O_i near the o-HfO2(100)/a-SiO2 interface, 0.1 Å into the orthorhombic HfO2 from interface 1, bonded to 1 Hf + 1 O at charge +1, bonded to 1 Hf + 1 Si at charge -2 / r2SCAN (remark: one site in one model; a metastable level in HSE06; the same calculation in HSE06 missed its lab check) / position of the 0/-1 level above the valence-band top of orthorhombic HfO2 1.73 eV / position of the -1/-2 level above the valence-band top of orthorhombic HfO2 0.81 eV